Calculated properties

According to PET-MAD-S 1.6 (machine-learned potential), F6InY (P4/mmm, No. 123) (remark: without LO-TO splitting) has an ω_max(Γ) of 573 cm⁻¹. At the vdW-DF-cx level, Pd2GeSi (P21) shows a calculated bandgap of 0.00 eV. At the PET-MAD-S 1.6 (machine-learned potential) level, N2NbTa (C2, No. 5) (+1% (010) biaxial strain, out-of-plane dimension fixed) shows an elastic strain energy of 4.534 meV per atom and a half-trace of the in-plane stress tensor (compression negative) of 6.237 GPa. At the PBE level, Al3As3GaSb (Imm2, No. 44) (remark: doubtful: the gap is so narrow that the bands may be inverted) shows a directionally averaged hole effective mass (harmonic mean) of 0.183 m_0. According to EAM (force field), Co3Fe2Ni6Pt (Pm, No. 6) (-1% biaxial strain parallel to (010)) has a mean atomic volume of 11.1 Å³ per atom. Measurements on unstrained B6Ce (CaB6 type, Pm-3m) find an ordered moment of 0.7 μB (for Ce, 1.3 K). According to PBEsol+D3(BJ), B6Ce (Pm-3m, No. 221) (+1% axial strain along [111] at fixed cross-section) has a maximum local spin moment of 0.544 μB, an elastic strain energy of 0.806 meV per atom and a uniaxial tensile stress (negative in compression) of 2.749 GPa. According to PBEsol, O3PbZr (Amm2, No. 38) has a relative total energy (Pbam phase taken as zero) of 10.54 meV per atom. According to PBEsol, WMoO4 (P-6m2) (-3% biaxial strain in the (0001) plane, other dimensions held) has a conduction-band effective mass of 0.67 m_0. According to PBE, Ga3In3O12W (R3, No. 146) has a mean atomic volume of 11.8 Å³ per atom. According to LDA, AlN2Sc (Pna21, No. 33) (remark: doubtful: it includes the strain energy of another functional's geometry) has a relative total energy (P-3m1 phase taken as zero) of 64.97 meV per atom. According to PET-OMAD-S (machine-learned potential), Ga2NAs (P3m1) has a mean atomic volume of 16.6 Å³ per atom. At the MACE-MPA-0 (machine-learned potential) level, Cd7S4Se4Sn (Cmmm, No. 65) shows a min. optical phonon freq. at Γ (imag. as negative) of -45.58 cm⁻¹. At the GFN1-xTB (tight binding) level, InAl5P6 (Pmm2) (remark: without LO-TO splitting) shows an ω_max(Γ) of 400 cm⁻¹. At the r²SCAN level, GaIn7Se7Zr (P3m1, No. 156) (remark: doubtful: it includes the strain energy of another functional's geometry) shows a heat of formation of -0.54 eV per atom. According to rev-vdW-DF2, Ga2SeTe (R3m, No. 160) (-3.6% (0001) biaxial strain, out-of-plane dimension fixed) has an elastic strain energy of 24.60 meV per atom and a half-trace of the in-plane stress tensor (compression negative) of -4.162 GPa. According to PBE+U, Mn3O16P4Ti (Pm, No. 6) has a calculated band gap on the k-point mesh, which may exceed the true gap (0 if below 0.1 eV) of 0.19 eV.